Simulation summary

low-density amorphous structure of InGaZnO4 at 5.24 grams per cubic centimetre, O atom (bonded to 3 In and 1 Ga; 2.88 Å from the defect) at interstitial H (charge -1; as a hydroxyl; nearest metals Ga at 2.5 Å, In at 2.6 Å, In at 2.9 Å, Ga at 2.9 Å and In at 3.0 Å) by LAK on r²SCAN geometries (remark: such values missed their lab check; a learned potential made the glass; metals trap two of the electrons, and in HSE06 such forms are almost never as stable as charge +1; includes a lasting rearrangement of the glass; the sign means little, as η is near 1) → NQCC C_Q for ¹⁷O -2.19 MHz